compound  case  method  remark  result
O vacancy with added F near the interface of SiO2 on the polar faces of 4H-SiC  2.6 Å into a-SiO2 from interface 1, SiO2/4H-SiC(0001) (Si face)  r²SCAN  one site in one model; the passivant doesn't stay bonded at the defect; not checked against measurements  binding energy (positive if bound) relative to a free F atom (Fermi level at the CBM of 4H-SiC) 5.73 eV
W/o-Hf0.5Zr0.5O2/W stack in short circuit ((001)-oriented Pca2_1 film, (110)-oriented metal)  8 cation planes thick, ordered alloy, bcc W strained to fit the film, single domain, polarization counted from cubic fluorite, with Ge in place of all the outermost cations at its top interface, polarized away from the top interface, at the interface that the polarization points toward  r2SCAN+rVV10  not checked against measurements; an interface reacted  areal density of contacts from the film's Hf to the electrode's W 15.1 per nm²; shortest length of contacts from the film's Hf to the electrode's W 2.87 Å; mean length of contacts from the film's Hf to the electrode's W 3.33 Å